With r2SCAN shifted to the HSE06 gap, we obtain for GaAl7N8 (Cm) a refractive index n_b at 589 nm of 2.04, a refractive index along c* at a wavelength of 589 nm of 2.04 and an a-axis refractive index at 589 nm of 2.08.

With r2SCAN+rVV10 shifted to the HSE06 gap, we obtain for Cu2MnSnTeSe3 (Cm) a n (λ = 589 nm, E at 23° to c) of 2.87, an index of refraction at 15° to the b-axis for a wavelength of 589 nm of 2.88 and a real part of the refractive index at 589 nm with the electric field 60° off the a axis of 3.45.

With r2SCAN+rVV10 shifted to the HSE06 gap, we obtain for KNaOsBr6 (P-31c) a refractive index perpendicular to the c axis at 589 nm of 1.90 and a c-axis refractive index at 589 nm of 1.99.

Calculations on FrLiPbS2 (C2/m) with r2SCAN+rVV10 shifted to the HSE06 gap yield a n (λ = 589 nm, E at 24° to c) of 2.35, a refractive index n_b at 589 nm of 2.41 and a real part of the refractive index at 589 nm with the electric field 25° off the a axis of 2.43.

With r2SCAN shifted to the HSE06 gap, we obtain for Tl2AcMnO6 (P1) an index of refraction at 64° to the b-axis for a wavelength of 589 nm of 2.28, a real part of the refractive index at 589 nm with the electric field 43° off the a axis of 2.48 and an index of refraction at 26° to the b-axis for a wavelength of 589 nm of 2.51.

With r2SCAN shifted to the HSE06 gap, we obtain for KNbO2F2 (P2_1/m) a n (λ = 589 nm, E at 30° to c) of 1.70, a refractive index n_b at 589 nm of 1.82 and a real part of the refractive index at 589 nm with the electric field 16° off the a axis of 1.90.

Calculations on ZnVAs2O7 (P2_1/c) with r2SCAN+U shifted to the HSE06 gap yield a real part of the refractive index at 589 nm with the electric field 4° off the a axis of 1.93, a refractive index (589 nm, nearly ⊥ ab plane) of 1.98 and a refractive index n_b at 589 nm of 2.02.

Calculations on Ba2PoF8 (Imm2) with r2SCAN shifted to the HSE06 gap yield an a-axis refractive index at 589 nm of 1.70, a refractive index n_b at 589 nm of 1.72 and a c-axis refractive index at 589 nm of 1.66.